[r2SCAN] Ti8Ru6CuAg (space group Fmm2): mean interatomic distance between silver and its 8 nearest neighbouring atoms = 2.708 Å
[r2SCAN] La12AgAu2Zn6Al3 (space group C2): mean interatomic distance between silver and its 8 nearest neighbouring atoms = 3.293 Å, mean interatomic distance between gold and its 8 nearest neighbouring atoms = 3.242 Å